Simulation summary

| Formula | Symmetry | Functional | Volume per atom [Å³ per atom] |
|---|---|---|---|
| KN2 | C2/m, no. 12 | r2SCAN | 18.5 |
| Ba2SiP3 | Cmce, no. 64 | r2SCAN+rVV10 | 27.4 |